Computed values

interstitial boron under the surface of ferromagnetic nickel(111) (2.1 B atoms/nm², lowest-energy site within 2.15 Å below the surface) was studied in rev-vdW-DF2, where its perpendicular height of boron measured from the outermost atoms of the clean surface equals -0.80 Å, its B–Ni NN distance equals 1.88 Å, its Bader effective charge of B equals 0.06 e and its change in the slab's total magnetization equals -2.3 Bohr magnetons. Within HSE06, interstitial O near the interface of Al2O3 on cation-terminated In0.5Ga0.5As(001) (0.7 Å into the In0.5Ga0.5As from interface 2, the lower cation-terminated (001) face of In0.5Ga0.5As against Al2O3, bonded to 1 Al + 1 Ga + 1 In at charge 0, bonded to 1 Al + 1 Ga at charge -2) (remark: one site in one model; shallow levels aren't counted; the defect moves or rebonds away from this site) is found to have a charge state stable throughout the band gap of In0.5Ga0.5As of 0.00 e. Within DD-RSH-CAM, Ti-site Re (Re_Ti) in rutile TiO2 (remark: spin-orbit coupling matters here, and is left out; less sure for a partly filled d or f shell) is found to have a (3+/2+) charge transition level above the VBM of 2.15 eV and a (3+/2+) charge transition level below the CBM of 1.97 eV. Ag on Ti's site in tetragonal SrTiO3 (I4/mcm) (charge -1, spin 1, about C1 symmetry, nucleus: O with 1 Ti at 1.88 Å, 1 Ag at 2.08 Å and 4 Sr at 2.59 to 2.92 Å, 2.08 Å from the atom with the most spin, mean of 3 alike) was studied in r²SCAN on HSE06 geometries (remark: some of the distortion may be the host's own), where its ¹⁷O CQ equals -4.55 MHz and its ∫(ρ↑ − ρ↓) dV over the atom's Voronoi cell equals 0.171 electrons. Within DD-r²SCAN + one-dimensional multiphonon theory with HSE06 coupling, a complex of Si-site vanadium and C-site Cl in 4H-SiC (on the quasi-cubic site of C and the quasi-cubic site of Si, net spin 3 μB at charge +1 and 2 μB at charge 0) (remark: the spin is unsure; from an extrapolated curve; near or past the s-wave limit, so it only shows fast capture; such values missed their lab check badly, and real capture can be far faster) is found to have a direct multiphonon electron capture cross-section at room temperature, charge state +1 of 8.5e-14 cm². Within rev-vdW-DF2, NiCl adsorbed on Ni-terminated δ-Ni2Si(100) (axes b < a < c) precovered with 22.9 Ni per nm² (1.05 nm² cell) (remark: this method missed its lab check on clean surfaces) is found to have an energy of formation from Ni(s), HCl(g) and H2(g) of -1.44 eV and a coverage-induced change in adsorption energy from the clean surface (positive if weaker) of -0.09 eV. An O atom (neighbours In at 2.05 Å (which has 5 O), In at 2.13 Å (4 O), In at 2.19 Å (5 O); 3.24 Å from the defect) at an O vacancy (charge 0; the missing O was bonded to 3 In and 1 Zn; nearest metals In at 2.0 Å, In at 2.1 Å, In at 2.5 Å, Zn at 2.8 Å and In at 3.0 Å) in amorphous In-Zn oxide (In:Zn = 2:1) (1 eV broadening, energy scale calibrated to ZnO's measured peak) was studied in r²SCAN with half a core hole (remark: not checked against measurements; a learned potential made the glass; it may ionize in a larger cell), where its X-ray absorption cross-section σ at O K-edge peak 1 of 2 equals 0.62 Mb and its σ_peak (O K-edge, 2nd of 2 peaks) equals 1.18 Mb. Within PBEsol on rescaled r²SCAN geometries, O trapped at a vacancy of V in VC (Fm-3m) (O next to 5 V, host C displaced off the lattice sites, including the vacancy's formation, O taken from O2 gas, removed V referred to the pure element) (remark: not checked against measurements; run without spin, though r2SCAN would give the crystal moments) is found to have an energy of solution ΔE_sol (ZPE not included) of 0.87 eV and a solution energy including r2SCAN zero-point energy of 0.89 eV. Within LAK with a full core hole on r²SCAN geometries, an O atom (neighbours In at 2.05 Å (which has 5 O), In at 2.08 Å (6 O), In at 2.13 Å (6 O)) in amorphous In-Ga-Zn oxide (In:Ga:Zn = 2:3:1) (defect-free, quenched sample 5, 1 eV broadening, energy scale calibrated to ZnO's measured peak) (remark: such values missed their lab check; a learned potential made the glass) is found to have an O K-edge absorption onset at a cross section of 0.25 Mb of 531.15 eV, a centre of gravity of the oxygen K-edge X-ray absorption spectrum over 528–548 eV of 538.28 eV, an energy of the 1st of 3 peaks in the oxygen K-edge X-ray absorption spectrum of 532.7 eV, a hν at the 2nd of 3 O K-edge absorption maxima of 537.1 eV and an O K-edge XANES peak position (peak 3 of 3) of 542.6 eV. Within HSE06 on r²SCAN geometries, Zn2SnO4 (P4122) with Cl replacing 6.25% of the O atoms, i.e. 3.1×10²¹ Cl atoms per cm³ (periodic array of neutral dopants, site beside 3 Zn and 1 Sn, at the undoped r2SCAN lattice, no spin-orbit coupling) (remark: not checked against measurements) is found to have a VBM shift upon doping, with host-core alignment of -0.085 eV, a fraction of spectral weight preserved at the valence band edge of 86 %, a Cl character of the VBM of 2.4 %, a doping-induced conduction band edge shift (aligned at the host cores) of -0.300 eV, a Bloch character retained by the conduction band edge of 95 % and a CBM weight on Cl of 2.7 %. Ni(dmap)2 adsorbed on Ni/Si-terminated NiSi(111) precovered with 1.3 dmap per nm² (1.54 nm² cell, dmap: 1-dimethylamino-2-propoxide) was studied in optB88-vdW//rev-vdW-DF2 (remark: the same calculation in rev-vdW-DF2 missed its lab check on clean surfaces), where its adsorption energy, with more negative values meaning stronger binding equals -4.67 eV. A Zn atom (bonded to 4 O; 2.81 Å from the defect) at an O vacancy holding two H (charge 0; as two H on metals; the missing O was bonded to 3 Ga; nearest metals Ga at 1.7 Å, Ga at 1.9 Å, Ga at 2.1 Å, Zn at 2.9 Å and Ga at 3.0 Å) in a-GaZnO (Ga:Zn = 5:1) was studied in r²SCAN (remark: not checked against measurements; a learned potential made the glass; with the core hole its sign may differ), where its ΔEB(Zn 1s, initial state) with respect to the pristine-film Zn average equals 0.38 eV and its initial-state ΔBE(Zn 1s) vs. the same atom without the defect equals -0.12 eV. Within r²SCAN, P trapped at a vacancy of Si in Mo3Si (Pm-3n) (P next to 12 Mo, including the vacancy's formation, P taken from PH3 with release of H2, removed Si referred to the pure element) (remark: not checked against measurements) is found to have an energy of solution ΔE_sol (ZPE not included) of 0.60 eV and a solution energy E_sol including zero-point energy of 0.41 eV. Within r²SCAN + Kubo-Greenwood on PBEsol geometries, randomly distributed substitutional Nb on Rh sites in Rh (#225) (5.8 defects per 100 lattice sites, static lattice, directionally averaged) is found to have a residual resistivity ρ0 of 15.1 μΩ cm and a residual resistivity per unit defect concentration of 2.6 μΩ cm per % of sites. Hg-doped GaSb (F-43m, 5.5×10²⁰ cm⁻³, 3.12% of Ga sites substituted) (periodic doping, neutral charge state, lattice vectors held at pristine r2SCAN+rVV10 values, SOC off) was studied in LAK on r²SCAN geometries (remark: not checked against measurements), where its energy of the L-point electron valley measured from the conduction-band edge, without doping equals 0.126 eV, its doping-induced shift of the L valley relative to the conduction band edge equals 0.004 eV, its energy of the Δ valley (0.81 of the way from Γ to X) above the conduction band minimum in the undoped host equals 0.455 eV and its energy shift upon doping of the conduction valley at 0.81 of the Γ–X distance, measured from the band edge equals 0.011 eV. A Ga atom (neighbours O at 1.86, 1.96, 2.01 and 2.03 Å; H at 1.57 Å; nearest metal Ga at 2.90 Å; 1.57 Å from the defect) at an O vacancy with one H 2.6 Å away (charge -1; as H on metal; the missing O was bonded to 1 In and 2 Ga; the metals nearest to the vacant site are Ga at 1.4 Å, In at 1.9 Å, Ga at 2.1 Å, Zn at 3.1 Å and Ga at 3.4 Å) in amorphous InGaZnO_x (In/Ga/Zn molar ratio 1/4/1) was studied in HSE06 ΔSCF on r²SCAN geometries (remark: not checked against measurements; a learned potential made the glass; metals trap two of the electrons, and in HSE06 such forms are almost never as stable as charge +1; without the cell's charged background, about 0.2 eV higher per unit of positive charge), where its Ga 2p chemical shift in binding energy, referenced to the average of all Ga sites in the defect-free film equals -0.79 eV. a Si dangling bond (backed by three N) with As in place of the Si near the interface of SiO2 on Si3N4 (6.8 Å into the amorphous Si3N4 from interface 1) was studied in HISS (remark: one site in one model; not checked against measurements), where its passivation reaction energy (negative if exothermic) exchanging atoms with grey As and Si (Fermi level at mid-gap of amorphous Si3N4) equals 3.00 eV. Within ωB97M-V/SMD//B3LYP-D4, the Si–C cleavage reaction Si(OSiH3)2(OH)–CH3 + OH⁻ + N(CH3)4⁺ in water (cluster model of low-κ OSG) (reactants plus 3 explicit H2O, preformed etchant complex conc. 1 M, associative mechanism) (remark: this method missed its lab check; B3LYP-D4 and ωB97M-V disagree, so the saddle may be misplaced) is found to have a gas-phase electronic contribution to ΔG‡ at 25 °C of 107.7 kJ/mol, a contribution of implicit solvation to the free energy of activation at 25 °C of 31.6 kJ/mol, a zero-point energy contribution to the Gibbs free energy of activation at 25 °C of -5.8 kJ/mol, a thermal enthalpy part of the Gibbs energy barrier at 25 °C of -3.5 kJ/mol and a ΔG‡ − ΔH‡ at 25 °C (entropic term, −TΔS‡) of 9.1 kJ/mol. Within DD-RSH-CAM, Sn on Al's site in InAl3P4 (P-43m) (an ordered alloy) is found to have a Sn–P nearest-neighbour bond length for charge 0 of 2.56 Å and a distance of the Sn atom from the lattice site, charge 0 of 0.08 Å. A C atom (in C8H13Pt; bonded to 3 C and Pt) of reacted Pt(MeCp)Me3 (split into C8H13Pt (on Ge) and CH3 (on Ge)) on bare Ge(100), with buckled dimers (p(2×2)) (coverage 0.78 per nm²) was studied in r²SCAN ΔSCF on r²SCAN+rVV10 geometries (remark: not checked against measurements; other products may be lower), where its core-level C 1s binding-energy shift (relative to C bonded to 3 C and Pt in gaseous Pt(MeCp)Me3) equals -0.71 eV, its initial-state part of the C 1s shift (relative to C bonded to 3 C and Pt in gaseous Pt(MeCp)Me3) equals 0.89 eV and its final-state (screening) part of the C 1s shift (relative to C bonded to 3 C and Pt in gaseous Pt(MeCp)Me3) equals -1.60 eV. O-site N (N_O) in hexagonal La2O3 (net spin moment: 0 μB for charge +5, 1 μB for charge +4) was studied in HSE06 (remark: an unsure charge correction; the host also self-traps holes; such barriers missed their lab check, and real ones can be far lower), where its Eb,p (classical, CC diagram, q = +4 before capture) equals 0.02 eV and its nonradiative hole capture barrier in the Marcus approximation, charge state +4 before capture equals 0.03 eV. Within r²SCAN ΔSCF on r²SCAN+rVV10 geometries, a C atom (in C2H4; bonded to 3 H and C) of reacted GaEt3 (split into C2H5Ga (on Ta), C2H5 (on Ta), C2H4 (on Ta) and H (on Ta)) on clean Ta(110) (coverage = 0.81/nm2) (remark: its lab check passed, but had no case like this; other products may be lower) is found to have a C 1s binding energy (referenced to the Fermi level, calibrated to one measured line) of 285.01 eV. Within r²SCAN, a complex of a N interstitial and Ga-site Al (N_i–Al_Ga) in wurtzite GaN (#186) (charge 0, C1 symmetry, atom: the defect's Al, with 5 N as neighbours) is found to have an Einstein wavenumber ν̃_E in the stiffest direction with the remaining atoms held fixed of 511 cm^-1, a second-highest vibrational wavenumber from the single-atom partial Hessian (all other atoms frozen) of 476 cm^-1 and an Einstein wavenumber along the softest principal axis (all other atoms fixed) of 393 cm^-1. B at an Ta site in a-TaB2 (sample mean, one value per site) was studied in PBEsol on r²SCAN geometries (remark: not checked against measurements; a learned potential made the glass), where its substitutional formation energy referenced to bulk B and bulk Ta equals 3.20 eV.